Calculations on a neutral In vacancy (V_In) (site 3 of 4) in Al₄AsIn₄P₇ (space group Pm) (pure-element reservoirs, 32-atom supercell) with DFT-LDA (remark: doubtful: it includes the strain energy of another functional's geometry) yield an E_form of 3.8 eV.

With DFT (PBEsol), we obtain for a neutral Al vacancy (V_Al) (next to 9 Al, 1 Ru and 2 Y) in Al₁₁RuY (space group P1̄) (pure-element reservoirs, 26-atom supercell) an E_form of 0.6 eV.

Calculations on a neutral Co vacancy (V_Co) in Co₂Fe₃Ni₇ (space group Amm2) (pure-element reservoirs, 24-atom supercell) with PET-OMat-S (machine-learned potential) yield an E_form of 1.7 eV.

Calculations on a neutral Ag vacancy (V_Ag) (site 3 of 4) in Ag₅In₂Sn (space group Pmmm) (pure-element reservoirs, 32-atom supercell) with DFT (r2SCAN) yield an E_form of 0.3 eV.

Calculations on a neutral Hf vacancy (V_Hf) (12-fold site) in Cu₆Ga₅Hf₃ (space group C2/m) (pure-element reservoirs, 28-atom supercell) with DFT (PBEsol) yield an E_form of 2.9 eV.

With SevenNet-0 (machine-learned potential), we obtain for a neutral Y vacancy in Ca2YAg (space group P4mm) (32-atom cell, from the pure elements) an E_form of 0.7 eV.

With r2SCAN+D3(BJ)-ATM, we obtain for neutral H at an interstitial site (Hᵢ) in F₆NaSrV (space group P312) (pure-element reservoirs, 27-atom supercell) an E_form of 1.9 eV.

With DFT (r2SCAN), we obtain for a neutral Al vacancy (V_Al) in AlC₂Zr₅ (space group P6̄m2) (pure-element reservoirs, 32-atom supercell) an E_form of 2.5 eV.

Calculations on neutral Ir on the Mo site (Ir_Mo) in Co₂IrMo (space group P4/mmm) (pure-element reservoirs, 32-atom supercell) with MACE-MPA-0 (machine-learned potential) yield an E_form of 0.9 eV.

With rev-vdW-DF2, we obtain for a neutral Au vacancy (V_Au) in AuFe₂Hf₅ (space group I4/mcm) (pure-element reservoirs, 32-atom supercell) (remark: doubtful: it includes the strain energy of another functional's geometry) an E_form of 2.8 eV.

With DFT (PBEsol), we obtain for a neutral O interstitial in ScHf2Mn9 (space group C2/m) (36-atom cell, from the pure elements) (remark: doubtful: it relaxed to a cell whose proportions differ from the given one's by over 8%) an E_form of -1.1 eV.

With DFT (PBEsol), we obtain for a neutral Y vacancy (V_Y) (site 2 of 2) in CaHfP₄Y₂ (space group P2/m) (pure-element reservoirs, 32-atom supercell) an E_form of 7.2 eV.

Calculations on a neutral Cu vacancy (V_Cu) (site 1 of 4) in Cu₈In₃Sn (space group Cm) (pure-element reservoirs, 36-atom supercell) with DFT (PBEsol) yield an E_form of 0.9 eV.

Calculations on a neutral Co vacancy (site 3 of 3) in CrCo7 (space group P-6m2) (24-atom cell, Co-rich) with PET-OMat-S (machine-learned potential) yield an E_form of 1.9 eV.

With DFT (PBEsol), we obtain for a neutral Au vacancy (V_Au) (site 2 of 2) in AgAu₆Mg (space group P6̄m2) (pure-element reservoirs, 24-atom supercell) (remark: doubtful) an E_form of 0.8 eV.

Calculations on neutral vanadium on the S site (site 6 of 6) in Mo₃S₆Se₂V (space group P3m1) (pure-element reservoirs, 36-atom supercell) with r2SCAN+D3(BJ) (remark: doubtful: it includes the strain energy of another functional's geometry) yield an E_form of 3.7 eV.